Relaxed structures from a DFT study of Cl on C's site at the C core of the basal 90° Shockley partial in SiC (P63mc)

They can include metastable forms and reference structures, such as a clean host or a free molecule. Learned potentials proposed many of the starting structures, and made any amorphous part.

The defect in the dipole's cell (C447ClSi448, charge -1), relaxed in r2SCAN:
896
Lattice="19.5527 -20.1928 -1.5565 17.7566 20.1928 1.5522 0 0 12.3107" pbc="T T T"
Si 8.984 -2.369 -0.148
C 17.569 -17.966 -0.017
Si 19.361 -17.343 -0.013
C 19.449 -15.449 -0.013
Si 15.937 -14.795 -0.013
Si 21.239 -14.824 -0.012
C 15.97 -12.905 -0.013
C 21.281 -12.92 -0.013
Si 14.207 -12.274 -0.012
Si 19.512 -12.288 -0.013
Si 24.852 -12.316 -0.016
C 14.208 -10.402 -0.012
C 19.522 -10.396 -0.013
C 24.867 -10.402 -0.013
Si 12.433 -9.791 -0.013
Si 17.745 -9.765 -0.012
Si 23.086 -9.758 -0.012
Si 28.434 -9.767 -0.014
C 12.42 -7.921 -0.018
C 17.726 -7.874 -0.012
C 23.079 -7.847 -0.011
C 28.442 -7.836 -0.009
Si 8.884 -7.344 -0.02
Si 14.179 -7.282 -0.012
Si 19.495 -7.241 -0.012
Si 24.861 -7.202 -0.009
Si 30.234 -7.211 -0.017
C 8.891 -5.489 -0.037
C 14.143 -5.407 -0.013
C 19.446 -5.353 -0.012
C 24.834 -5.289 -0.005
C 30.259 -5.293 -0.022
Si 10.653 -4.884 -0.012
Si 5.4 -4.796 -0.014
Si 15.887 -4.749 -0.012
Si 21.21 -4.708 -0.013
Si 32.078 -4.693 -0.013
Si 26.621 -4.621 0.03
C 10.661 -3.054 -0.01
C 5.474 -2.926 -0.007
C 15.797 -2.86 -0.01
C 21.102 -2.813 -0.017
C 32.157 -2.787 -0.019
Si 14.014 -2.257 -0.011
Si 3.764 -2.227 0
Si 19.284 -2.198 -0.014
Si 24.649 -2.117 0.009
Si 30.371 -2.11 -0.031
C 13.842 -0.37 -0.008
C 3.915 -0.334 0.002
C 19.091 -0.313 -0.018
C 35.985 -0.305 -0.011
Si 12.056 0.213 0.016
C 26.568 -2.686 0.089
Si 5.756 0.253 0.07
Si 27.172 0.538 0.368
Si 9.511 0.27 1.02
C 8.087 -2.962 1.434
Si 25.084 0.536 1.401
C 8.966 2.061 1.441
C 20.218 -17.98 1.529
Si 22.031 -17.365 1.531
C 22.113 -15.466 1.528
C 16.802 -15.432 1.525
Si 23.916 -14.854 1.525
Si 18.581 -14.808 1.524
C 13.326 -12.881 1.528
C 18.622 -12.912 1.525
C 23.951 -12.94 1.525
Si 16.857 -12.281 1.525
Si 22.177 -12.297 1.526
C 11.551 -10.407 1.529
C 16.862 -10.398 1.526
C 22.192 -10.395 1.526
C 27.541 -10.415 1.525
Si 9.774 -9.802 1.53
Si 15.087 -9.775 1.527
Si 20.41 -9.763 1.527
Si 25.762 -9.76 1.526
C 9.769 -7.937 1.523
C 15.069 -7.894 1.526
C 20.395 -7.863 1.528
C 25.764 -7.836 1.529
Si 11.541 -7.332 1.527
Si 16.83 -7.256 1.527
Si 22.171 -7.227 1.528
Si 27.55 -7.193 1.534
C 11.529 -5.48 1.524
C 6.26 -5.44 1.524
C 16.784 -5.374 1.527
C 22.125 -5.333 1.528
C 27.558 -5.272 1.545
Si 8.025 -4.856 1.475
Si 13.261 -4.788 1.527
Si 18.538 -4.727 1.527
Si 23.897 -4.678 1.531
Si 29.384 -4.659 1.531
C 2.874 -2.867 1.539
C 13.196 -2.9 1.529
C 18.435 -2.836 1.525
C 23.785 -2.783 1.533
C 29.453 -2.762 1.531
Si 11.429 -2.315 1.513
Si 6.36 -2.249 1.51
Si 16.636 -2.217 1.529
Si 21.949 -2.176 1.529
Si 33.11 -2.175 1.525
C 6.501 -0.447 1.524
C 11.23 -0.42 1.519
C 1.303 -0.316 1.544
C 16.459 -0.331 1.523
C 21.708 -0.293 1.526
C 33.347 -0.282 1.498
Si 3.108 0.299 1.546
Si 14.655 0.284 1.536
Si 19.91 0.328 1.533
Si 35.147 0.335 1.521
Si 29.922 0.394 1.522
C 3.332 2.196 1.543
C 14.408 2.179 1.53
C 19.735 2.221 1.536
C 24.914 2.388 1.549
Si 10.78 2.749 1.526
Si 5.163 2.8 1.536
Si 16.17 2.823 1.534
Si 21.476 2.866 1.536
Si 31.854 2.894 1.541
C 5.238 4.703 1.538
C 10.687 4.65 1.529
C 16.078 4.715 1.537
C 21.402 4.751 1.543
C 31.919 4.78 1.542
Si 7.052 5.293 1.524
Si 12.473 5.308 1.537
Si 17.845 5.357 1.539
Si 28.427 5.461 1.548
C 7.077 7.221 1.535
C 12.444 7.221 1.539
C 17.803 7.252 1.542
C 23.122 7.286 1.549
C 28.427 7.325 1.544
Si 10.654 7.844 1.539
Si 16.016 7.868 1.542
Si 21.345 7.891 1.546
C 10.658 9.765 1.543
C 16.008 9.763 1.543
C 21.331 9.768 1.545
C 26.645 9.779 1.545
Si 14.229 10.398 1.544
Si 19.559 10.398 1.544
Si 24.869 10.389 1.545
C 14.25 12.305 1.546
C 19.571 12.288 1.545
C 24.868 12.257 1.543
Si 16.038 12.928 1.546
Si 21.346 12.904 1.544
C 16.09 14.821 1.548
C 21.383 14.783 1.546
Si 17.885 15.45 1.549
Si 16.243 17.993 1.549
Si 27.662 -2.095 1.605
C 30.08 2.288 1.557
Si 26.664 2.993 1.6
C 26.667 4.849 1.573
Si 23.151 5.407 1.551
Si 26.653 7.919 1.551
C 17.988 17.345 1.552
C 28.154 -0.24 1.736
C 8.892 -5.458 3.045
Si 8.914 -2.676 3.028
Si 24.689 -2.121 3.041
Cl 8.917 -0.531 2.988
C 13.838 -0.36 3.05
C 30.813 -0.251 3.013
C 24.42 -0.237 2.998
Si 5.764 0.244 3.024
Si 22.564 0.36 3.045
Si 32.555 0.36 3.049
Si 7.921 2.68 3.016
C 7.958 4.615 3.042
C 17.564 -17.964 3.062
Si 19.358 -17.341 3.064
C 19.446 -15.447 3.064
Si 15.947 -14.781 3.064
Si 21.237 -14.823 3.064
C 15.976 -12.896 3.066
C 21.28 -12.92 3.064
Si 14.209 -12.275 3.068
Si 19.51 -12.288 3.065
Si 24.855 -12.317 3.06
C 14.209 -10.403 3.068
C 19.521 -10.396 3.066
C 24.868 -10.402 3.064
Si 12.435 -9.792 3.069
Si 17.743 -9.766 3.066
Si 23.086 -9.759 3.065
Si 28.434 -9.767 3.066
C 12.423 -7.925 3.068
C 17.724 -7.875 3.067
C 23.08 -7.847 3.066
C 28.442 -7.836 3.074
Si 8.887 -7.33 3.057
Si 14.18 -7.281 3.065
Si 19.493 -7.242 3.067
Si 24.861 -7.203 3.067
Si 30.234 -7.211 3.075
C 14.146 -5.41 3.064
C 19.443 -5.354 3.068
C 24.836 -5.292 3.067
C 30.261 -5.293 3.083
Si 10.677 -4.873 3.064
Si 5.412 -4.789 3.068
Si 15.887 -4.746 3.067
Si 21.206 -4.709 3.067
Si 32.085 -4.7 3.073
Si 26.624 -4.624 3.074
C 10.669 -3.011 3.061
C 5.499 -2.913 3.066
C 15.8 -2.858 3.066
C 21.093 -2.817 3.066
C 32.176 -2.805 3.076
C 26.576 -2.691 3.077
Si 3.779 -2.23 3.072
Si 14.014 -2.242 3.075
Si 19.277 -2.2 3.069
Si 30.409 -2.114 3.068
C 3.938 -0.34 3.086
C 19.068 -0.316 3.065
C 35.98 -0.303 3.072
Si 11.987 0.21 3.116
Si 0.483 0.32 3.088
Si 17.269 0.308 3.074
C 6.055 2.141 3.056
C 11.696 2.119 3.067
C 17.081 2.203 3.074
C 22.361 2.247 3.078
C 32.704 2.255 3.074
C 27.526 2.378 3.146
Si 13.472 2.781 3.077
Si 18.832 2.843 3.073
Si 24.075 2.931 3.099
Si 34.479 2.871 3.073
Si 29.275 3 3.091
C 13.389 4.682 3.075
C 18.748 4.731 3.078
C 24.034 4.803 3.1
C 29.3 4.853 3.082
Si 9.761 5.259 3.072
Si 15.164 5.334 3.079
Si 20.505 5.375 3.081
Si 25.785 5.448 3.107
Si 31.069 5.438 3.08
C 9.758 7.196 3.077
C 15.126 7.238 3.08
C 20.467 7.264 3.083
C 25.772 7.314 3.093
Si 7.979 7.854 3.074
Si 13.334 7.853 3.081
Si 18.686 7.879 3.081
Si 23.996 7.908 3.088
Si 29.312 7.922 3.083
C 13.332 9.762 3.083
C 18.674 9.766 3.083
C 23.986 9.775 3.084
Si 11.553 10.412 3.082
Si 16.899 10.398 3.082
Si 22.214 10.397 3.083
C 11.568 12.338 3.085
C 16.918 12.297 3.084
C 22.22 12.278 3.083
Si 13.365 12.947 3.083
Si 18.699 12.921 3.084
Si 23.994 12.882 3.08
C 13.408 14.848 3.084
C 18.749 14.809 3.087
Si 20.534 15.436 3.086
Si 15.217 15.465 3.086
C 15.318 17.363 3.087
Si 18.897 17.981 3.091
Si 27.874 0.565 3.44
Si 29.965 0.541 4.469
C 20.218 -17.977 4.6
Si 22.028 -17.36 4.603
C 22.112 -15.463 4.601
C 16.799 -15.433 4.603
Si 23.915 -14.852 4.598
Si 18.579 -14.808 4.603
C 13.323 -12.888 4.607
C 18.621 -12.912 4.604
C 23.951 -12.939 4.599
Si 16.856 -12.28 4.605
Si 22.177 -12.296 4.601
C 11.552 -10.407 4.608
C 16.861 -10.397 4.606
C 22.192 -10.395 4.603
C 27.539 -10.415 4.601
Si 9.776 -9.802 4.605
Si 15.086 -9.772 4.606
Si 20.411 -9.761 4.604
Si 25.762 -9.757 4.603
C 9.77 -7.938 4.596
C 15.067 -7.891 4.607
C 20.397 -7.861 4.605
C 25.763 -7.833 4.607
Si 11.538 -7.321 4.606
Si 16.828 -7.254 4.606
Si 22.173 -7.224 4.605
Si 27.545 -7.183 4.612
C 6.251 -5.458 4.605
C 11.527 -5.465 4.608
C 16.781 -5.372 4.608
C 22.132 -5.327 4.606
C 27.536 -5.248 4.624
Si 8.014 -4.886 4.607
Si 13.268 -4.787 4.608
Si 18.534 -4.726 4.607
Si 23.908 -4.67 4.604
Si 29.338 -4.609 4.608
C 8.048 -3.025 4.576
C 2.885 -2.862 4.617
C 13.212 -2.927 4.608
C 18.428 -2.835 4.608
C 23.818 -2.767 4.596
C 29.335 -2.634 4.603
Si 6.365 -2.277 4.604
Si 11.451 -2.273 4.62
Si 16.626 -2.217 4.611
Si 21.96 -2.173 4.599
Si 33.121 -2.176 4.606
C 11.368 -0.49 4.613
C 6.497 -0.378 4.616
C 1.339 -0.316 4.632
C 16.434 -0.333 4.615
C 21.707 -0.293 4.575
C 33.348 -0.283 4.604
Si 3.167 0.295 4.647
Si 14.612 0.275 4.621
Si 19.906 0.327 4.595
Si 35.145 0.337 4.613
Si 25.124 0.387 4.597
C 8.775 2.087 4.593
C 3.357 2.188 4.629
C 14.406 2.176 4.615
C 19.729 2.22 4.611
C 24.962 2.286 4.63
C 30.138 2.391 4.619
Si 10.706 2.635 4.61
Si 5.197 2.77 4.626
Si 16.166 2.818 4.614
Si 21.468 2.866 4.613
Si 31.888 2.938 4.615
C 10.656 4.597 4.611
C 5.252 4.682 4.62
C 16.079 4.712 4.616
C 21.399 4.752 4.619
C 26.665 4.836 4.649
C 31.938 4.81 4.617
Si 7.062 5.282 4.6
Si 12.454 5.281 4.614
Si 17.844 5.355 4.617
Si 23.144 5.419 4.627
Si 28.427 5.45 4.631
C 7.08 7.214 4.609
C 12.437 7.208 4.617
C 17.803 7.251 4.619
C 23.118 7.294 4.626
C 28.427 7.319 4.625
Si 10.654 7.845 4.615
Si 16.016 7.868 4.619
Si 21.342 7.894 4.622
Si 26.653 7.919 4.629
C 10.658 9.767 4.619
C 16.008 9.764 4.62
C 21.329 9.771 4.621
C 26.646 9.779 4.622
Si 14.23 10.4 4.62
Si 19.559 10.4 4.621
Si 24.871 10.392 4.621
C 14.25 12.308 4.622
C 19.573 12.29 4.622
C 24.871 12.264 4.619
Si 16.039 12.929 4.623
Si 21.349 12.908 4.622
C 16.091 14.823 4.624
C 21.391 14.789 4.623
Si 17.887 15.452 4.626
C 17.992 17.348 4.631
Si 16.243 17.994 4.627
Si 27.383 -2.066 4.671
Si 26.67 2.975 4.674
C 26.898 -0.234 4.797
Si 8.197 0.322 4.858
C 17.567 -17.965 6.135
Si 19.358 -17.34 6.138
C 19.448 -15.447 6.14
Si 15.937 -14.794 6.142
Si 21.237 -14.821 6.139
C 15.97 -12.904 6.143
C 21.28 -12.919 6.14
Si 14.207 -12.273 6.144
Si 19.511 -12.287 6.142
Si 24.85 -12.309 6.137
C 14.207 -10.401 6.144
C 19.521 -10.395 6.143
C 24.865 -10.397 6.141
Si 12.432 -9.788 6.148
Si 17.744 -9.764 6.144
Si 23.085 -9.756 6.142
Si 28.433 -9.766 6.141
C 12.418 -7.918 6.148
C 17.725 -7.873 6.145
C 23.079 -7.846 6.144
C 28.442 -7.836 6.146
Si 8.889 -7.348 6.137
Si 14.177 -7.278 6.148
Si 19.494 -7.241 6.144
Si 24.86 -7.201 6.146
Si 30.234 -7.211 6.138
C 8.894 -5.501 6.127
C 19.445 -5.352 6.145
C 30.259 -5.293 6.133
Si 5.407 -4.804 6.146
Si 10.644 -4.839 6.14
Si 15.882 -4.744 6.148
Si 21.208 -4.707 6.144
Si 32.078 -4.693 6.142
C 10.625 -2.99 6.138
C 5.49 -2.916 6.146
C 21.098 -2.812 6.14
C 32.156 -2.787 6.136
Si 8.888 -2.374 6.111
Si 19.278 -2.198 6.145
Si 30.371 -2.11 6.124
C 8.885 -0.597 6.082
C 19.076 -0.312 6.146
C 24.242 -0.262 6.1
C 35.994 -0.304 6.143
C 30.632 -0.217 6.076
Si 11.962 0.208 6.134
Si 22.499 0.351 6.124
Si 32.485 0.371 6.12
C 22.352 2.247 6.148
Si 13.466 2.779 6.149
Si 9.766 5.273 6.148
C 14.141 -5.407 6.153
C 24.833 -5.288 6.15
Si 26.621 -4.621 6.185
C 15.79 -2.857 6.153
C 26.568 -2.686 6.244
Si 3.781 -2.236 6.165
Si 13.999 -2.242 6.15
Si 24.649 -2.117 6.164
C 13.813 -0.361 6.185
C 4.018 -0.346 6.218
Si 0.483 0.322 6.157
Si 17.259 0.308 6.157
C 6.088 2.135 6.195
C 11.693 2.119 6.15
C 17.079 2.203 6.155
C 32.691 2.257 6.152
C 27.516 2.355 6.225
Si 7.942 2.751 6.17
Si 18.832 2.84 6.153
Si 24.069 2.936 6.152
Si 29.268 2.949 6.174
Si 34.473 2.868 6.153
C 7.953 4.659 6.152
C 13.387 4.682 6.153
C 18.747 4.729 6.156
C 24.032 4.805 6.158
C 29.293 4.822 6.168
Si 15.163 5.333 6.153
Si 20.505 5.374 6.159
Si 25.785 5.446 6.181
Si 31.063 5.427 6.158
C 9.76 7.205 6.153
C 15.127 7.237 6.156
C 20.467 7.263 6.16
C 25.772 7.313 6.169
Si 7.978 7.856 6.151
Si 13.335 7.853 6.154
Si 18.686 7.879 6.159
Si 23.996 7.908 6.164
Si 29.312 7.924 6.161
C 13.334 9.761 6.157
C 18.674 9.766 6.16
C 23.986 9.775 6.16
Si 11.556 10.408 6.159
Si 16.899 10.398 6.16
Si 22.212 10.394 6.16
C 11.574 12.327 6.162
C 16.918 12.297 6.161
C 22.216 12.273 6.161
Si 13.368 12.944 6.163
Si 18.7 12.921 6.161
Si 23.989 12.871 6.16
C 13.414 14.844 6.166
C 18.751 14.81 6.163
Si 20.538 15.437 6.163
Si 15.221 15.464 6.164
C 15.325 17.361 6.166
Si 18.906 17.982 6.17
Si 5.9 0.219 6.286
Si 27.172 0.539 6.523
C 8.038 -3.083 7.619
C 33.344 -0.282 7.649
Si 9.364 0.213 7.557
Si 25.085 0.536 7.555
C 8.966 2.12 7.648
C 20.21 -17.978 7.678
Si 22.019 -17.357 7.681
C 22.108 -15.46 7.679
C 16.802 -15.432 7.679
Si 18.581 -14.808 7.679
Si 23.91 -14.846 7.676
C 13.326 -12.882 7.683
C 18.622 -12.911 7.68
C 23.949 -12.934 7.677
Si 16.856 -12.28 7.681
Si 22.176 -12.294 7.68
C 11.551 -10.41 7.686
C 16.861 -10.398 7.682
C 22.191 -10.393 7.681
C 27.54 -10.41 7.681
Si 9.776 -9.803 7.686
Si 15.087 -9.774 7.683
Si 20.41 -9.761 7.682
Si 25.761 -9.757 7.681
C 9.768 -7.941 7.681
C 15.069 -7.894 7.683
C 20.395 -7.862 7.683
C 25.763 -7.834 7.684
Si 11.531 -7.311 7.685
Si 16.829 -7.255 7.684
Si 22.171 -7.227 7.683
Si 27.55 -7.192 7.689
C 6.243 -5.468 7.685
C 11.507 -5.448 7.686
C 16.783 -5.372 7.685
C 22.126 -5.332 7.684
C 27.558 -5.271 7.701
Si 8.018 -4.9 7.662
Si 13.244 -4.774 7.684
Si 18.535 -4.725 7.684
Si 23.897 -4.678 7.687
Si 29.384 -4.659 7.686
C 2.875 -2.873 7.695
C 13.166 -2.889 7.691
C 18.428 -2.833 7.685
C 23.785 -2.783 7.688
C 29.453 -2.761 7.686
Si 6.36 -2.362 7.715
Si 11.384 -2.284 7.681
Si 16.625 -2.214 7.689
Si 21.949 -2.175 7.684
Si 33.109 -2.175 7.678
C 11.165 -0.405 7.738
C 1.315 -0.317 7.697
C 16.422 -0.329 7.707
C 21.708 -0.293 7.68
Si 3.123 0.302 7.712
Si 14.593 0.282 7.719
Si 19.909 0.328 7.688
Si 35.143 0.336 7.67
Si 29.921 0.394 7.677
C 3.334 2.196 7.701
C 14.395 2.178 7.701
C 19.735 2.221 7.691
C 30.08 2.288 7.711
C 24.914 2.388 7.704
Si 5.166 2.792 7.705
Si 10.759 2.754 7.681
Si 16.161 2.819 7.694
Si 21.476 2.866 7.691
Si 31.854 2.894 7.696
C 5.241 4.699 7.694
C 10.692 4.661 7.691
C 16.075 4.712 7.694
C 21.402 4.751 7.698
C 26.667 4.849 7.728
C 31.919 4.78 7.697
Si 7.048 5.315 7.683
Si 12.473 5.311 7.692
Si 17.842 5.355 7.695
Si 23.151 5.407 7.705
Si 28.427 5.461 7.703
C 7.074 7.234 7.69
C 12.446 7.224 7.695
C 17.802 7.251 7.697
C 23.122 7.285 7.703
C 28.427 7.324 7.699
Si 10.656 7.848 7.694
Si 16.015 7.867 7.696
Si 21.344 7.889 7.699
Si 26.653 7.92 7.706
C 10.658 9.768 7.697
C 16.008 9.763 7.698
C 21.33 9.766 7.698
C 26.646 9.781 7.699
Si 14.229 10.398 7.698
Si 19.559 10.398 7.699
Si 24.869 10.389 7.7
C 14.25 12.305 7.701
C 19.571 12.288 7.7
C 24.868 12.255 7.697
Si 16.039 12.928 7.701
Si 21.346 12.903 7.7
C 16.091 14.821 7.702
C 21.386 14.784 7.701
Si 17.888 15.45 7.703
C 17.994 17.345 7.706
Si 16.247 17.993 7.703
Si 27.662 -2.095 7.76
Si 26.664 2.993 7.755
C 28.153 -0.24 7.891
C 6.697 -0.533 7.954
C 8.23 -0.534 8.773
Si 8.788 -2.358 9.122
C 17.563 -17.965 9.216
Si 19.355 -17.341 9.218
C 19.445 -15.447 9.219
Si 15.948 -14.781 9.22
Si 21.235 -14.821 9.219
C 15.976 -12.897 9.221
C 21.279 -12.918 9.219
Si 14.209 -12.275 9.223
Si 19.51 -12.287 9.22
Si 24.852 -12.313 9.216
C 14.208 -10.403 9.223
C 19.521 -10.396 9.221
C 24.867 -10.4 9.22
Si 12.433 -9.79 9.222
Si 17.744 -9.766 9.221
Si 23.085 -9.757 9.22
Si 28.433 -9.765 9.222
C 12.42 -7.921 9.218
C 17.725 -7.875 9.222
C 23.079 -7.846 9.222
C 28.442 -7.835 9.23
Si 8.885 -7.343 9.22
Si 14.177 -7.279 9.219
Si 19.494 -7.242 9.222
Si 24.861 -7.202 9.223
Si 30.234 -7.211 9.231
C 8.88 -5.492 9.211
C 14.139 -5.405 9.217
C 19.444 -5.353 9.222
C 24.836 -5.292 9.223
C 30.261 -5.293 9.238
Si 5.398 -4.818 9.233
Si 10.616 -4.825 9.212
Si 15.881 -4.744 9.222
Si 21.207 -4.709 9.222
Si 32.085 -4.7 9.228
Si 26.625 -4.624 9.23
C 5.469 -2.946 9.248
C 10.566 -2.936 9.218
C 15.783 -2.853 9.225
C 21.094 -2.817 9.221
C 32.176 -2.805 9.231
C 26.576 -2.691 9.232
Si 3.763 -2.247 9.238
Si 13.989 -2.245 9.228
Si 19.278 -2.199 9.222
Si 24.691 -2.121 9.196
Si 30.409 -2.114 9.223
C 19.071 -0.314 9.22
C 30.812 -0.251 9.167
C 35.969 -0.303 9.218
C 24.422 -0.237 9.152
Si 0.465 0.322 9.231
Si 17.273 0.312 9.227
Si 22.567 0.361 9.198
Si 32.554 0.36 9.203
C 6.045 2.135 9.229
C 11.676 2.122 9.247
C 17.085 2.206 9.229
C 22.362 2.248 9.232
C 32.704 2.254 9.228
Si 7.927 2.728 9.165
Si 13.465 2.78 9.239
Si 18.835 2.845 9.228
Si 34.478 2.871 9.227
Si 29.276 3 9.246
C 7.945 4.65 9.201
C 13.383 4.681 9.234
C 18.748 4.732 9.233
C 29.3 4.852 9.237
Si 9.756 5.275 9.224
Si 15.162 5.333 9.234
Si 20.506 5.376 9.236
Si 31.07 5.437 9.236
C 9.757 7.206 9.232
C 15.125 7.238 9.236
C 20.467 7.264 9.238
C 25.772 7.314 9.248
Si 7.977 7.861 9.231
Si 13.334 7.856 9.236
Si 18.686 7.879 9.236
Si 23.996 7.907 9.242
Si 29.312 7.921 9.239
C 13.332 9.764 9.238
C 18.673 9.765 9.237
C 23.985 9.772 9.238
Si 11.553 10.414 9.237
Si 16.899 10.398 9.237
Si 22.21 10.391 9.238
C 11.567 12.339 9.24
C 16.917 12.295 9.239
C 22.213 12.267 9.238
Si 13.365 12.947 9.238
Si 18.698 12.918 9.24
Si 23.985 12.866 9.237
C 13.408 14.848 9.239
C 18.747 14.806 9.241
Si 20.533 15.429 9.242
Si 15.217 15.464 9.24
C 15.317 17.362 9.238
Si 18.898 17.979 9.245
C 13.734 -0.363 9.28
C 3.925 -0.348 9.254
Si 5.721 0.237 9.309
Si 11.859 0.221 9.306
C 27.526 2.378 9.301
Si 24.076 2.932 9.254
C 24.035 4.803 9.255
Si 25.786 5.448 9.262
Si 27.875 0.565 9.596
Si 8.259 0.212 10.505
Si 29.966 0.541 10.625
C 11.513 -5.457 10.743
Si 8.014 -4.86 10.738
C 8.04 -2.999 10.713
C 21.714 -0.293 10.728
Si 19.916 0.329 10.746
C 8.769 2.078 10.695
C 20.213 -17.978 10.756
Si 22.022 -17.359 10.758
C 22.11 -15.461 10.757
C 16.8 -15.434 10.759
Si 18.58 -14.81 10.76
Si 23.911 -14.846 10.754
C 13.323 -12.889 10.762
C 18.622 -12.913 10.76
C 23.95 -12.935 10.755
Si 16.857 -12.28 10.761
Si 22.176 -12.295 10.758
C 11.552 -10.409 10.761
C 16.861 -10.398 10.761
C 22.191 -10.394 10.759
C 27.539 -10.415 10.758
Si 9.776 -9.805 10.763
Si 15.087 -9.773 10.76
Si 20.411 -9.761 10.76
Si 25.761 -9.758 10.759
C 9.769 -7.944 10.757
C 15.068 -7.891 10.759
C 20.397 -7.861 10.76
C 25.762 -7.833 10.762
Si 11.533 -7.319 10.75
Si 16.829 -7.255 10.759
Si 22.174 -7.225 10.761
Si 27.545 -7.183 10.768
C 6.253 -5.462 10.765
C 16.782 -5.372 10.759
C 22.133 -5.327 10.761
C 27.536 -5.248 10.78
Si 13.256 -4.796 10.757
Si 18.536 -4.727 10.76
Si 23.909 -4.671 10.76
Si 29.339 -4.609 10.763
C 2.865 -2.87 10.773
C 13.194 -2.919 10.76
C 18.428 -2.835 10.76
C 23.82 -2.768 10.751
C 29.336 -2.634 10.758
Si 11.425 -2.369 10.77
Si 6.346 -2.289 10.784
Si 16.629 -2.216 10.761
Si 21.963 -2.173 10.753
Si 33.12 -2.177 10.761
Si 27.383 -2.066 10.827
C 1.295 -0.316 10.77
C 16.442 -0.33 10.763
C 33.346 -0.284 10.758
Si 3.096 0.304 10.786
Si 14.635 0.286 10.768
Si 35.142 0.336 10.766
Si 25.125 0.387 10.752
C 3.333 2.197 10.774
C 14.416 2.18 10.768
C 19.734 2.222 10.764
C 24.961 2.286 10.786
C 30.138 2.391 10.775
Si 10.683 2.675 10.755
Si 5.171 2.795 10.776
Si 16.176 2.825 10.768
Si 21.471 2.867 10.768
Si 31.888 2.937 10.77
Si 26.67 2.975 10.829
C 10.652 4.613 10.767
C 5.24 4.7 10.768
C 16.08 4.715 10.771
C 21.4 4.753 10.774
C 26.664 4.835 10.804
C 31.939 4.809 10.772
Si 7.054 5.293 10.757
Si 12.453 5.289 10.769
Si 17.847 5.357 10.772
Si 23.145 5.419 10.782
Si 28.427 5.449 10.786
C 7.077 7.222 10.768
C 12.436 7.211 10.772
C 17.804 7.253 10.775
C 23.118 7.293 10.781
C 28.427 7.317 10.78
Si 10.652 7.848 10.772
Si 16.016 7.868 10.774
Si 21.342 7.892 10.778
Si 26.654 7.918 10.785
C 10.657 9.768 10.775
C 16.008 9.764 10.776
C 21.328 9.768 10.778
C 26.646 9.777 10.778
Si 14.23 10.401 10.776
Si 19.557 10.397 10.777
Si 24.869 10.387 10.778
C 14.249 12.308 10.778
C 19.568 12.285 10.778
C 24.867 12.254 10.776
Si 16.038 12.928 10.778
Si 21.343 12.898 10.778
C 16.089 14.822 10.779
C 21.379 14.775 10.781
Si 17.884 15.449 10.78
C 17.986 17.346 10.781
Si 16.239 17.993 10.779
C 11.056 -0.537 10.944
C 6.509 -0.396 10.855
C 26.898 -0.234 10.953
C 9.515 -0.549 11.618
C 30.634 -0.217 12.232
C 24.243 -0.262 12.256
Si 0.47 0.321 12.313
Si 17.285 0.312 12.299
Si 22.501 0.351 12.28
Si 32.487 0.37 12.277
C 11.698 2.111 12.288
C 6.043 2.156 12.32
C 17.088 2.205 12.306
C 22.353 2.247 12.303
C 32.692 2.256 12.308
Si 7.909 2.706 12.266
Si 13.481 2.79 12.299
Si 18.838 2.843 12.307
Si 24.07 2.936 12.308
Si 29.268 2.948 12.329
Si 34.475 2.867 12.31
C 7.949 4.633 12.298
C 13.387 4.685 12.307
C 18.75 4.731 12.311
C 24.032 4.805 12.314
C 29.293 4.821 12.323
Si 9.754 5.27 12.303
Si 15.165 5.336 12.308
Si 20.507 5.375 12.314
Si 25.785 5.445 12.336
Si 31.063 5.426 12.314
C 9.757 7.202 12.309
C 15.126 7.239 12.312
C 20.468 7.264 12.317
C 25.772 7.312 12.325
Si 7.977 7.856 12.309
Si 13.335 7.854 12.31
Si 18.686 7.879 12.315
Si 23.996 7.907 12.321
Si 29.312 7.922 12.316
C 13.334 9.761 12.313
C 18.673 9.765 12.316
C 23.985 9.772 12.318
Si 11.555 10.408 12.315
Si 16.899 10.398 12.315
Si 22.212 10.393 12.316
C 11.573 12.327 12.318
C 16.916 12.296 12.317
C 22.216 12.271 12.317
Si 13.367 12.944 12.319
Si 18.697 12.918 12.317
Si 23.99 12.87 12.315
C 13.413 14.844 12.321
C 18.744 14.807 12.319
Si 20.529 15.431 12.32
Si 15.22 15.463 12.32
C 15.324 17.361 12.321
Si 18.89 17.98 12.323
C 27.515 2.355 12.38
